Simulation summary

With PET-OMat-S (machine-learned potential), we obtain for the nickel ruthenium silicide NiRu$_{3}$Si$_{8}$ (space group Pm$\bar{3}$m, #221) a bulk elastic modulus of 160 GPa.